First-principles data

Y3Te2S2 (C2/m), (001)-oriented surface, 21.5 Å film by r2SCAN+rVV10 -> surface formation energy 0.5 J m⁻²
Fe10Si (C2/m), (100)-oriented surface, 5.0 Å film by MACE-MPA-0 (machine-learned potential) -> surface formation energy 2.8 J m⁻²
Ba2CaTaO6 (C2/m), (010)-oriented surface, 8.9 Å film by HSE (remark: doubtful: it includes the strain energy of another functional's geometry) -> surface formation energy 1.0 J m⁻²
KTlCl2 (Fm-3m), (110)-oriented surface, 5.3 Å film by LDA (remark: doubtful: it includes the strain energy of another functional's geometry) -> surface formation energy 0.2 J m⁻²
Mo4Cr5 (I4/mmm), (110)-oriented surface, 18.9 Å film by MS1 (remark: doubtful: it includes the strain energy of another functional's geometry) -> surface formation energy 2.9 J m⁻²
rock-salt gallium phosphide (Fm-3m), (001)-oriented surface, 5.1 Å film by CHGNet 0.3.0 (machine-learned potential) -> surface formation energy 0.1 J m⁻²; vs measured: GaP (zinc-blende, F-43m): surface energy 1.9 J/m² ((110) face)
D022 niobium trialuminide, (100)-oriented surface, 9.6 Å film by rev-vdW-DF2 (remark: doubtful: it includes the strain energy of another functional's geometry) -> surface formation energy 2.2 J m⁻²
Ba2Pd6CuP (R-3m), (11-20) surface, 6.8 Å film by PET-OMat-S (machine-learned potential) -> surface formation energy 0.7 J m⁻²